First-principles data

According to HSE06, a neutral Pt-on-Ti antisite in ZrTiPt2Si2 (P-4m2) (48-atom cell) has a mean outward NN displacement Δr around the defect of 0.042 Å and a maximum host-atom displacement of 0.222 Å.

At the HSE06 level, Ca<sub>6</sub>Ge<sub>2</sub>O (P2<sub>1</sub>/c) shows a calculated largest E<sub>g</sub> near the Fermi energy of 0.869 eV and a calculated E<sub>gap</sub> (HOMO-LUMO) of 0.869 eV.

According to HSE06, a (010)-oriented surface of InAuAs<sub>2</sub> (C2/m) (7.4 Å film) has an average DOS within approximately ±0.2 eV of the Fermi level of 0.328 states/eV per atom.

At the SevenNet-l3i5 (machine-learned potential) level, O substituting for Se (site 6 of 6) in Hf4SSe6Te (P3m1) (1 in 24) (remark: doubtful: it includes the strain energy of another functional's geometry) shows an energy of substitution of -2.43 eV.